Crystal  System  Method  Remark  Result
gaseous InCl(OiPr)⁻  singlet, anion of: chloro(isopropoxo)indium  ωB97X-D3(BJ)  -  net atomic charge of indium in the Hirshfeld scheme 0.04 e; net atomic charge of chlorine in the Hirshfeld scheme -0.50 e; Hirshfeld charge on the isopropoxide ligand -0.54 e
substitutionally Sb-doped Σ5 (210)[001] symmetric tilt GB in fcc Cu  one Sb atom per 0.14 nm² of boundary, pulled along its normal at 0 K with the lateral lattice held, 30-site bicrystal 3.6 Å across at its narrowest with boundaries 12 Å apart, strain counted from the clean bicrystal's length, tension positive  RPBE  -  normal stress σ at a strain of 0% -8.5 GPa; normal stress σ at a strain of 3% -2.9 GPa; normal stress σ at a strain of 6% 1.7 GPa; normal stress σ at a strain of 9% 5.1 GPa; normal stress σ at a strain of 12% 7.4 GPa; normal stress σ at a strain of 15% 9.2 GPa
clean Si(001)-2×1, with one P atom just under the site  reaction AsH3(g) → AsH2* + H* (dissociative adsorption) at the two atoms of one dimer (bare Si and bare Si), 2.36 nm² cell  r²SCAN+rVV10  this method missed its lab check on barriers; a lower path may exist  ΔETS with reactants at infinite separation as reference -0.44 eV; activation energy of the reverse reaction 2.16 eV
OH-terminated amorphous TiO2 (4.1 OH nm⁻²)  reaction O-H* + Ru(EtCp)2 → O-Ru(EtCp)* + EtCpH (Ru(EtCp)2 = bis(ethylcyclopentadienyl)ruthenium) at a full inhibitor layer of bis(dimethylamino)dimethylsilane (bound by SiMe2(NMe2)2 + H* → SiC4H12N* + C2H7N; 2.0 per nm²), less one molecule per cell,, 1.46 nm² cell, gas at 10 Pa  transition-state theory on r²SCAN+rVV10  not checked against measurements; from a constrained structure, not a true saddle; one patch of a glass that a learned potential made; with estimated vibrations  lg(r_net / s⁻¹) per site, competing pathways excluded, T = 150 °C -13.8; lg(r_net / s⁻¹) per site, competing pathways excluded, T = 250 °C -10.5; lg(r_net / s⁻¹) per site, competing pathways excluded, T = 350 °C -8.3
H2SO4-assisted SiF3-NHSiH3 + H2O reaction (aqueous Si–N cleavage, silicon nitride cluster model)  3 further explicit waters, etchant at 1 mol/L, its parts already together, associative path  LC-ωPBE-D3(BJ)/SMD//B3LYP-D4  this method missed its lab check; no saddle was found, so a constrained structure stands in for it  Gibbs free energy of TS6 (Si-N bond cleavage) relative to the separated reactants at 25 °C 19.6 kJ mol⁻¹
α-cristobalite SiO2(101) slab with single (Q3) silanols at a coverage of 4.9 nm⁻²  Cl atom (bonded to B; accepting an H bond from O; one of 2 alike) of intact adsorbed BCl3, coverage 0.61 per nm²  r²SCAN ΔSCF on r²SCAN+rVV10 geometries  not checked against measurements  ΔEB(Cl 2p3/2) relative to B-bonded Cl in BCl3 gas -1.86 eV; Cl 2p3/2 XPS shift due to initial-state effects, relative to B-bound Cl in BCl3 vapor -1.02 eV; Cl 2p3/2 final-state shift (screening part only) vs. B-bonded Cl in BCl3(g) -0.84 eV
Ne + Sr system (two neutral atoms in free space)  lowest electronic state found, spin-unrestricted  scalar-relativistic Hartree-Fock  unlike r2SCAN's  net number of unpaired spins at a separation of 0.3 Å 2; net number of unpaired spins at a separation of 0.35 Å 2; net number of unpaired spins at a separation of 0.4 Å 2; net number of unpaired spins at a separation of 0.45 Å 2; net number of unpaired spins at a separation of 0.5 Å 2; net number of unpaired spins at a separation of 0.6 Å 2
reaction RhCp(CO)2(g) + 5 NH3(g) → Rh(s) + 5 HCN(g) + 2 CO(g) + 15/2 H2(g)  -  RPBE//rev-vdW-DF2  this method missed its lab check, putting depositions too far uphill  ΔE_rxn (electronic) 10.85 eV; ΔG_rxn (200 °C, each gas at 1 bar) 3.55 eV; ΔG_rxn (300 °C, each gas at 1 bar) 2.41 eV; ΔG_rxn (400 °C, each gas at 1 bar) 1.25 eV